PBE0-D3(BJ) predicts that gaseous Hf(nPr)4 has a dipole moment of 0.17 D, a HOMO energy of -6.69 eV, a theoretical HOMO-LUMO gap of 6.27 eV, a zero-point energy of 962.8 kJ/mol, a standard entropy at 298 K of 645 J/(mol K) and a harmonic wavenumber of the strongest infrared band of 3092 cm-1.
r2SCAN+rVV10 gives the reaction SiMe3(NEt2) → C7H18NSi* + H* (by C-H scission; SiMe3(NEt2) = (diethylamino)trimethylsilane) on clean Cu(111) (simulation cell cross-section 0.88 nm²) a Bader charge of the reacting C atom at the transition state of 0.57 e and a Bader charge of the reacting H atom at the transition state of -0.26 e.
HSE06 (relaxed in HSE06) + transition-state theory with r2SCAN prefactors gives interstitial hydrogen in amorphous indium gallium zinc oxide (In:Ga:Zn = 1:1:4) (sample #5, 156 atoms) (remark: a learned potential made the glass; the activation energy is too high, to judge by measurements) an activation energy of the defect's diffusivity (charge +1, 100 to 400 °C) of 1.35 eV and a log10 of the diffusivity's Arrhenius prefactor in cm²/s (charge +1, 100 to 400 °C) of -0.4.
detailed balance with unit sticking on r2SCAN+rVV10//rev-vdW-DF2 gives CO adsorbed on Co/Si-terminated CoSi2(110) (remark: the same calculation in rev-vdW-DF2 missed its lab check on binding energies) a log10 of the desorption rate constant in s⁻¹ (200 °C) of -3.2, a log10 of the desorption rate constant in s⁻¹ (300 °C) of 0.1 and a log10 of the desorption rate constant in s⁻¹ (400 °C) of 2.4.
r2SCAN on r2SCAN+rVV10 geometries gives the reaction Si-Si + NH3 → Si-NH2 + H-Si of one molecule with one Si-Si bond in amorphous SiO_x network with stoichiometry x = 1.5 (represented by Si44O66) (minimum over the sampled bonds of this type) (remark: the same calculation in r2SCAN+rVV10 missed its lab check on reaction energies; the glass is a bond-switching model) a reaction energy (from the free gas and the empty glass, negative if favourable) of -1.42 eV.
r2SCAN+rVV10 gives the ligand transfer F* + TiCl4 → Cl* + TiFCl3, which hands Cl to a top In atom (originally bonded to 6 F) on (01-12) InF3 surface (1.17 nm^2 surface supercell) a length of the new Cl-In bond in the product of 2.55 Å.
r2SCAN+rVV10//rev-vdW-DF2 gives H abstraction from adsorbed AlH2(CH3CH(CH3)O), giving AlH(CH3CH(CH3)O)* + H*, on Al-terminated Al3Ti(110) (remark: the same calculation in rev-vdW-DF2 missed its lab check) an activation barrier from the adsorbed reactant of 0.42 eV and an energy of the transition state relative to the gas-phase reactant of -2.24 eV.
r2SCAN on r2SCAN+rVV10 geometries gives a surface Ru atom (bonded to 6 Al and 4 Ru, and to 2 C of the adsorbate; 0.2 Å above the adsorbate-free surface's top heavy atom) beside intact adsorbed C2H4 on RuAl(110) (clean surface) (at a coverage of 1.00/nm²) a Bader charge of Ru (ground state) of -1.32 e and a Bader charge of Ru (with the core hole, counting its charge) of -1.27 e.